compound & space group & case & method & remark & result \\
\hline
tetragonal (P42/nmc) phase of HfO₂ doped with Ca on 3.12% of cation sites, with 1.56% of the O sites vacant for charge compensation & - & epitaxial constraint: polar phase (001), biaxial strain -1%, orientation of lowest energy for this phase, 1 SQS, Hf₃₁CaO₆₃ & LDA & the same calculation in r2SCAN+rVV10 missed its lab check; linear only in small fields; functionals disagree widely & orientationally averaged static dielectric constant, clamped cell 50.3; zero-frequency out-of-plane permittivity, strain-clamped, with in-plane fourfold axis 70.3; lowest principal clamped static permittivity ε^S 19.4; median principal value of the static relative permittivity tensor, constant strain 59.8; highest principal component of the static clamped-strain permittivity 71.7 \\
ring fragment cyclo[CCHCHCHCH] adsorbed on the Si-terminated Mo₅Si₃(110) facet & - & - & rev-vdW-DF2 & - & minimum adsorbate–surface C–Si distance 1.86 Å; minimum adsorbate–surface C–Mo distance 2.57 Å; length of the longest C-C bond within the adsorbed species 1.51 Å; maximum C-H bond length within the adsorbate 1.10 Å \\
non-crystalline InGaZnO₄ formed by cooling at 270 kelvin per picosecond & - & O atom (bonded to 1 In, 2 Ga and 1 Zn; 3.84 Å from the defect) at an O vacancy holding two H (charge +2; as one H on metal and a hydroxyl; the missing O was bonded to 3 Zn; nearest metals Zn at 1.8 Å, Zn at 2.2 Å, Zn at 2.5 Å, Zn at 3.2 Å and In at 3.7 Å) & LAK on r²SCAN geometries & such values missed their lab check; a learned potential made the glass & ¹⁷O quadrupolar coupling constant C_Q 3.28 MHz \\
dissociative electron ionisation of isolated Rh(PF₃)₄ (products: Rh(PF₃)₃, PF₃⁺, 2 e⁻) & - & - & B2GP-PLYP-D3(BJ)//ωB97X-D3(BJ) & not checked against measurements & thermochemical threshold at 0 K 12.74 eV \\
adsorbate-free CoSi₂(111) cut to expose an intact Si-Co-Si sandwich layer & - & surface Co atom (bonded to 7 Si, and to Hf of the adsorbate; 0.6 Å below the adsorbate-free surface's top heavy atom; one of 3 alike) beside reacted HfCl4 (split into Cl3Hf (on Co and Si) and Cl (on Co and Si)), adsorption density 0.91 nm⁻² & r²SCAN ΔSCF on r²SCAN+rVV10 geometries & its lab check passed, but had no case like this; its calibration, in a metal, may not carry over; other products may be lower & Co 2p3/2 binding energy (referenced to the Fermi level, calibrated to one measured line) 778.43 eV \\
the gas-phase dissociative electron attachment e⁻ + HfCl(OMe)2 → HfCl(OMe) + OCH3⁻ & - & - & B2GP-PLYP-D3(BJ)//ωB97X-D3(BJ) & not checked against measurements; the spin-orbit correction may lower a closed shell slightly too much & thermochemical threshold at 0 K 3.59 eV \\
adsorbate-free Si(001)-2×1 with SB steps in the rebonded configuration & - & reaction AsH2C(CH3)3(g) → AsHC(CH3)3* + H* (dissociative adsorption) at two neighbouring rebonded atoms at a step's foot (bare Si and bare Si), surface cell area 4.73 nm² & RPBE//r²SCAN+rVV10 & not checked against measurements; a structure isn't fully relaxed; its electronic state is in doubt; the steps were kept buckled, though a level form with spins is lower in some methods & product energy referenced to the separated reactants -1.73 eV \\
bulk ZnF2 & P42/mnm & etch reaction ZnF2(s) + H2(g) → ZnHF(g) + HF(g) & rev-vdW-DF2//r²SCAN+rVV10 & only r2SCAN+rVV10 has a lab check's verdict & overall reaction energy, normalised to the number of atoms removed 2.39 eV \\
sapphire (Al₂O₃) & - & C–vacancy defect pair (CO–VO), lowest-energy configuration for each charge state & r2SCAN & not checked against measurements & lowest eigenvalue of the elastic dipole tensor in charge state 0 (positive for lattice expansion) 2.1 eV; intermediate eigenvalue of the elastic dipole tensor in charge state 0 (positive for lattice expansion) 17.8 eV; P_1 in the 0 charge state (elastic dipole principal values ordered P_1 ≥ P_2 ≥ P_3, positive for dilatation of the crystal) 18.7 eV \\
aqueous equilibrium [SiO2(OH)2]²⁻ + C2H5NO2 + H2O ⇌ [Si(C2H4NO2)(OH)5]²⁻ & - & ligand, in any protonation state: glycinate & LC-ωPBE-D3(BJ)/SMD//B3LYP-D4 with no outer waters & not checked against measurements, and ωB97M-V/SMD's mean absolute error on binding constants is 8.1 log units & log K at 25 °C -1.5 \\
phosphosilicate glass with one P to eight Si (modelled as Si32P4O74) & - & one triplet O2 molecule & rev-vdW-DF2 on r²SCAN+rVV10 geometries & not checked against measurements; the glass is a bond-switching model; the search can miss sites where the gas takes an electron or reacts & dissolution energy at the most favourable site (referenced to the free gas, negative for binding, 5-cell median) -0.26 eV \\
tetragonal (P42/nmc) ZrO2 with Gd on 12.5% of the cation sites, Si on 6.25% of the cation sites and compensating vacancies on 3.12% of the O sites & - & stress-free, one quasi-random Zr26Gd4Si2O62 cell & r²SCAN+rVV10 & not checked against measurements; the tetragonal cell is distorted, and is tetragonal only on average & average ion-clamped dielectric constant ε_∞ 4.85 \\
MoBr₄ adspecies on the Si termination of tetragonal MoSi₂(112) & - & - & rev-vdW-DF2 & this method missed its lab check & binding energy to the surface (negative if bound) -2.99 eV; formation energy, ΔE_form, using solid Mo, HBr gas and H₂ gas as references -3.81 eV \\
non-crystalline In–Ga–Zn oxide with [In]:[Ga]:[Zn] = 1:1:2 & - & Zn atom (neighbours O at 1.84, 1.85 and 2.06 Å; nearest metal In at 2.81 Å; 1.91 Å from the defect) at an O vacancy (charge +1; the missing O was bonded to 3 In and 1 Zn; nearest metals Zn at 1.9 Å, In at 2.1 Å, In at 2.4 Å, In at 2.7 Å and Zn at 3.6 Å) & HSE06 on r²SCAN geometries & a learned potential made the glass; it may ionize in a larger cell; this form is never the stable one in HSE06 & integrated s spin density within the atom's PAW sphere 0.009 electrons; p component of the local spin magnetization in the PAW sphere 0.021 electrons; local d spin magnetization in the PAW sphere 0.023 electrons \\
CHCCHCHCC* → CCCHCHCC* + H* on Mo(110) & - & - & rev-vdW-DF2 & - & C-H bond length in the transition state (breaking bond) 1.39 Å; modulus of the imaginary harmonic frequency of the transition structure on a rigid slab 760 1/cm; net Bader charge on the adsorbate in the activated complex -2.53 e; ZPE correction to the forward barrier -0.18 eV \\
Zr-substituted InGaZnO₄ (R3m, 11.1% of the Zn sublattice, 1.4×10²¹ cm⁻³) & - & periodically doped crystal, Ga and Zn segregated by layer, neutral dopants, cell held at the pristine r2SCAN size and shape, no spin-orbit interaction & r2SCAN & not checked against measurements & rms electron–impurity matrix element times supercell volume at momentum transfer 0.73 Å⁻¹, 1.51 eV from the band edge 6 eV Å³ \\